DFT results

MoHfSb₄ (#8) by r²SCAN+rVV10 → formation energy -0.3 eV/atom